Calculations on interstitially incorporated Cu in amorphous Ti₃₇Al₂₇C₃₆ (atom relaxed after insertion at the largest voids, unweighted mean over sites) with RPBE on r2SCAN geometries (remark: the same calculation in r2SCAN missed its lab check; a learned potential made the glass; other atoms move most in some hops; single hops understate the barrier to diffusion) yield a migration barrier of the lowest-energy single hop, relative to its starting site of 0.92 eV and an E_sol(TS) of the lowest-barrier hop, ref. bulk Cu of 0.85 eV. With RPBE on r2SCAN geometries, we obtain for an extra Y atom in amorphous Ru50Ta50 (relaxed from the largest voids, mean over sites) (remark: the same calculation in r2SCAN missed its lab check; a learned potential made the glass; single hops understate the barrier to diffusion) a migration barrier of the lowest-energy single hop, relative to its starting site of 1.82 eV. With PBEsol on r2SCAN geometries, we obtain for interstitially incorporated Ge in amorphous Ti₃₇Al₂₇C₃₆ (atom relaxed after insertion at the largest voids, unweighted mean over sites) (remark: the same calculation in r2SCAN missed its lab check; a learned potential made the glass; other atoms move most in some hops; single hops understate the barrier to diffusion) a migration barrier of the lowest-energy single hop, relative to its starting site of 0.99 eV and an E_sol(TS) of the lowest-barrier hop, ref. bulk Ge of 1.20 eV. With RPBE on r2SCAN geometries, we obtain for interstitially incorporated Li in amorphous WN (atom relaxed after insertion at the largest voids, unweighted mean over sites) (remark: the same calculation in r2SCAN missed its lab check; a learned potential made the glass; single hops understate the barrier to diffusion) a migration barrier of the lowest-energy single hop, relative to its starting site of 1.35 eV and an E_sol(TS) of the lowest-barrier hop, ref. bulk Li of 0.38 eV. Calculations on interstitially incorporated Ti in amorphous Ti₄₇N₃₃O₂₀ (atom relaxed after insertion at the largest voids, unweighted mean over sites) with PBEsol on r2SCAN geometries (remark: the same calculation in r2SCAN missed its lab check; a learned potential made the glass; single hops understate the barrier to diffusion) yield a migration barrier of the lowest-energy single hop, relative to its starting site of 1.40 eV and an E_sol(TS) of the lowest-barrier hop, ref. bulk Ti of 0.18 eV. With PBEsol on r2SCAN geometries, we obtain for interstitially incorporated W in amorphous Ni₅₀Ta₅₀ (atom relaxed after insertion at the largest voids, unweighted mean over sites) (remark: the same calculation in r2SCAN missed its lab check; a learned potential made the glass; single hops understate the barrier to diffusion) a migration barrier of the lowest-energy single hop, relative to its starting site of 1.45 eV. With r2SCAN, we obtain for an extra Pt atom in amorphous Ti37Al27C36 (relaxed from the largest voids, mean over sites) (remark: this method missed its lab check; a learned potential made the glass; single hops understate the barrier to diffusion) a migration barrier of the lowest-energy single hop, relative to its starting site of 0.76 eV and an E_sol(TS) of the lowest-barrier hop, ref. bulk Pt of -0.79 eV. Calculations on an extra Zn atom in amorphous WN (relaxed from the largest voids, mean over sites) with PBEsol on r2SCAN geometries (remark: the same calculation in r2SCAN missed its lab check; a learned potential made the glass; the glass settled further at some sites; other atoms move most in some hops; some hops don't start from their lowest state; single hops understate the barrier to diffusion) yield a migration barrier of the lowest-energy single hop, relative to its starting site of 1.22 eV and an E_sol(TS) of the lowest-barrier hop, ref. bulk Zn of 1.97 eV. With RPBE on r2SCAN geometries, we obtain for an extra In atom in amorphous Ta36Si14N50 (relaxed from the largest voids, mean over sites) (remark: the same calculation in r2SCAN missed its lab check; a learned potential made the glass; other atoms move most in some hops; the glass settled further at some sites; single hops understate the barrier to diffusion) a migration barrier of the lowest-energy single hop, relative to its starting site of 1.63 eV and an E_sol(TS) of the lowest-barrier hop, ref. bulk In of 3.48 eV. Calculations on interstitially incorporated Cu in amorphous Ni₅₅W₄₅ (atom relaxed after insertion at the largest voids, unweighted mean over sites) with r2SCAN (remark: this method missed its lab check; a learned potential made the glass; single hops understate the barrier to diffusion) yield a migration barrier of the lowest-energy single hop, relative to its starting site of 1.79 eV. With r2SCAN, we obtain for interstitially incorporated Ta in amorphous Ti₄₇N₃₃O₂₀ (atom relaxed after insertion at the largest voids, unweighted mean over sites) (remark: this method missed its lab check; a learned potential made the glass; single hops understate the barrier to diffusion) a migration barrier of the lowest-energy single hop, relative to its starting site of 1.43 eV and an E_sol(TS) of the lowest-barrier hop, ref. bulk Ta of 2.22 eV. With PBEsol on r2SCAN geometries, we obtain for interstitially incorporated W in amorphous TaN (atom relaxed after insertion at the largest voids, unweighted mean over sites) (remark: the same calculation in r2SCAN missed its lab check; a learned potential made the glass; other atoms move most in some hops; the glass settled further at some sites; some hops end in hardly any well; single hops understate the barrier to diffusion) a migration barrier of the lowest-energy single hop, relative to its starting site of 1.91 eV and an E_sol(TS) of the lowest-barrier hop, ref. bulk W of 2.70 eV. Calculations on interstitially incorporated W in amorphous MoN (atom relaxed after insertion at the largest voids, unweighted mean over sites) with RPBE on r2SCAN geometries (remark: the same calculation in r2SCAN missed its lab check; a learned potential made the glass; other atoms move most in some hops; some hops end in hardly any well; single hops understate the barrier to diffusion) yield a migration barrier of the lowest-energy single hop, relative to its starting site of 1.07 eV and an E_sol(TS) of the lowest-barrier hop, ref. bulk W of 1.99 eV. Calculations on interstitially incorporated Ir in amorphous Ta₄N (atom relaxed after insertion at the largest voids, unweighted mean over sites) with r2SCAN (remark: this method missed its lab check; a learned potential made the glass; other atoms move most in some hops; single hops understate the barrier to diffusion) yield a migration barrier of the lowest-energy single hop, relative to its starting site of 2.25 eV and an E_sol(TS) of the lowest-barrier hop, ref. bulk Ir of 0.86 eV. Calculations on an extra La atom in amorphous W2N (relaxed from the largest voids, mean over sites) with RPBE on r2SCAN geometries (remark: the same calculation in r2SCAN missed its lab check; a learned potential made the glass; other atoms move most in some hops; single hops understate the barrier to diffusion) yield a migration barrier of the lowest-energy single hop, relative to its starting site of 3.15 eV and an E_sol(TS) of the lowest-barrier hop, ref. bulk La of 2.05 eV. Calculations on interstitially incorporated Ti in amorphous Cu₅₀Ta₅₀ (atom relaxed after insertion at the largest voids, unweighted mean over sites) with r2SCAN (remark: this method missed its lab check; a learned potential made the glass; some hops end in hardly any well; single hops understate the barrier to diffusion) yield a migration barrier of the lowest-energy single hop, relative to its starting site of 1.37 eV. Calculations on an extra Rh atom in amorphous Ta4N5 (relaxed from the largest voids, mean over sites) with RPBE on r2SCAN geometries (remark: the same calculation in r2SCAN missed its lab check; a learned potential made the glass; the glass settled further at some sites; single hops understate the barrier to diffusion) yield a migration barrier of the lowest-energy single hop, relative to its starting site of 1.18 eV and an E_sol(TS) of the lowest-barrier hop, ref. bulk Rh of 1.60 eV. With RPBE on r2SCAN geometries, we obtain for interstitially incorporated Al in amorphous Mo₂C (atom relaxed after insertion at the largest voids, unweighted mean over sites) (remark: the same calculation in r2SCAN missed its lab check; a learned potential made the glass; some hops end in hardly any well; other atoms move most in some hops; single hops understate the barrier to diffusion) a migration barrier of the lowest-energy single hop, relative to its starting site of 1.58 eV and an E_sol(TS) of the lowest-barrier hop, ref. bulk Al of 2.46 eV. Calculations on interstitially incorporated In in amorphous TiN (atom relaxed after insertion at the largest voids, unweighted mean over sites) with PBEsol on r2SCAN geometries (remark: the same calculation in r2SCAN missed its lab check; a learned potential made the glass; other atoms move most in some hops; the glass settled further at some sites; single hops understate the barrier to diffusion) yield a migration barrier of the lowest-energy single hop, relative to its starting site of 2.85 eV and an E_sol(TS) of the lowest-barrier hop, ref. bulk In of 3.89 eV. With PBEsol on r2SCAN geometries, we obtain for interstitially incorporated Ta in amorphous Ta₅₀C₂₅N₂₅ (atom relaxed after insertion at the largest voids, unweighted mean over sites) (remark: the same calculation in r2SCAN missed its lab check; a learned potential made the glass; a lower path may be missing; the glass settled further at some sites; other atoms move most in some hops; single hops understate the barrier to diffusion) a migration barrier of the lowest-energy single hop, relative to its starting site of 2.55 eV and an E_sol(TS) of the lowest-barrier hop, ref. bulk Ta of 1.90 eV. Calculations on interstitially incorporated Cu in amorphous W₂N (atom relaxed after insertion at the largest voids, unweighted mean over sites) with r2SCAN (remark: this method missed its lab check; a learned potential made the glass; other atoms move most in some hops; the glass settled further at some sites; a lower path may be missing; single hops understate the barrier to diffusion) yield a migration barrier of the lowest-energy single hop, relative to its starting site of 1.01 eV and an E_sol(TS) of the lowest-barrier hop, ref. bulk Cu of 1.88 eV. Calculations on an extra In atom in amorphous WN (relaxed from the largest voids, mean over sites) with RPBE on r2SCAN geometries (remark: the same calculation in r2SCAN missed its lab check; a learned potential made the glass; the glass settled further at some sites; other atoms move most in some hops; single hops understate the barrier to diffusion) yield a migration barrier of the lowest-energy single hop, relative to its starting site of 1.96 eV and an E_sol(TS) of the lowest-barrier hop, ref. bulk In of 4.15 eV. Calculations on interstitially incorporated Cu in amorphous Ta₃₆Si₁₄N₅₀ (atom relaxed after insertion at the largest voids, unweighted mean over sites) with RPBE on r2SCAN geometries (remark: the same calculation in r2SCAN missed its lab check; a learned potential made the glass; other atoms move most in some hops; some hops end in hardly any well; the glass settled further at some sites; single hops understate the barrier to diffusion) yield a migration barrier of the lowest-energy single hop, relative to its starting site of 0.89 eV and an E_sol(TS) of the lowest-barrier hop, ref. bulk Cu of 1.73 eV. Calculations on interstitially incorporated Ga in amorphous W₂N (atom relaxed after insertion at the largest voids, unweighted mean over sites) with r2SCAN (remark: this method missed its lab check; a learned potential made the glass; some hops end in hardly any well; the glass settled further at some sites; single hops understate the barrier to diffusion) yield a migration barrier of the lowest-energy single hop, relative to its starting site of 1.11 eV and an E_sol(TS) of the lowest-barrier hop, ref. bulk Ga of 1.41 eV. With PBEsol on r2SCAN geometries, we obtain for interstitially incorporated Mo in amorphous Ir₄₅Ta₅₅ (atom relaxed after insertion at the largest voids, unweighted mean over sites) (remark: the same calculation in r2SCAN missed its lab check; a learned potential made the glass; single hops understate the barrier to diffusion) a migration barrier of the lowest-energy single hop, relative to its starting site of 1.62 eV. With RPBE on r2SCAN geometries, we obtain for an extra Rh atom in amorphous Ta50Si20N30 (relaxed from the largest voids, mean over sites) (remark: the same calculation in r2SCAN missed its lab check; a learned potential made the glass; the glass settled further at some sites; single hops understate the barrier to diffusion) a migration barrier of the lowest-energy single hop, relative to its starting site of 1.22 eV and an E_sol(TS) of the lowest-barrier hop, ref. bulk Rh of 0.54 eV. Calculations on an extra Ag atom in amorphous Hf41Si11N48 (relaxed from the largest voids, mean over sites) with PBEsol on r2SCAN geometries (remark: the same calculation in r2SCAN missed its lab check; a learned potential made the glass; single hops understate the barrier to diffusion) yield a migration barrier of the lowest-energy single hop, relative to its starting site of 1.18 eV and an E_sol(TS) of the lowest-barrier hop, ref. bulk Ag of 1.98 eV. Calculations on an extra V atom in amorphous Ti37Al27C36 (relaxed from the largest voids, mean over sites) with RPBE on r2SCAN geometries (remark: the same calculation in r2SCAN missed its lab check; a learned potential made the glass; the glass settled further at some sites; single hops understate the barrier to diffusion) yield a migration barrier of the lowest-energy single hop, relative to its starting site of 0.90 eV and an E_sol(TS) of the lowest-barrier hop, ref. bulk V of 1.23 eV. With RPBE on r2SCAN geometries, we obtain for interstitially incorporated Mg in amorphous TiSi (atom relaxed after insertion at the largest voids, unweighted mean over sites) (remark: the same calculation in r2SCAN missed its lab check; a learned potential made the glass; single hops understate the barrier to diffusion) a migration barrier of the lowest-energy single hop, relative to its starting site of 1.10 eV and an E_sol(TS) of the lowest-barrier hop, ref. bulk Mg of 2.16 eV. With RPBE on r2SCAN geometries, we obtain for interstitially incorporated Y in amorphous TaN (atom relaxed after insertion at the largest voids, unweighted mean over sites) (remark: the same calculation in r2SCAN missed its lab check; a learned potential made the glass; single hops understate the barrier to diffusion) a migration barrier of the lowest-energy single hop, relative to its starting site of 2.55 eV and an E_sol(TS) of the lowest-barrier hop, ref. bulk Y of 1.81 eV. Calculations on an extra Cu atom in amorphous Ta50C25N25 (relaxed from the largest voids, mean over sites) with RPBE on r2SCAN geometries (remark: the same calculation in r2SCAN missed its lab check; a learned potential made the glass; single hops understate the barrier to diffusion) yield a migration barrier of the lowest-energy single hop, relative to its starting site of 1.38 eV and an E_sol(TS) of the lowest-barrier hop, ref. bulk Cu of 2.13 eV. With RPBE on r2SCAN geometries, we obtain for interstitially incorporated W in amorphous Ru₅₀Ta₅₀ (atom relaxed after insertion at the largest voids, unweighted mean over sites) (remark: the same calculation in r2SCAN missed its lab check; a learned potential made the glass; some hops end in hardly any well; single hops understate the barrier to diffusion) a migration barrier of the lowest-energy single hop, relative to its starting site of 1.49 eV.